First-principles data

Compound & Space group & Method & Remark & Directional harmonic mean hole mass ⟨1/m_h*⟩⁻¹ [mₑ] \\
\hline
FrBaF3 & R3c, rhombohedral & N12 & doubtful & 1.934 \\
MgCdZn2Te2S2 & Cm & optPBE-vdW & doubtful & 0.273 \\
Mg3Hf2ZrIr3Al3 & Imm2, orthorhombic & r2SCAN & doubtful & 0.613 \\
MgCdGe2As4 & I-4, tetragonal & SCAN & - & 0.118 \\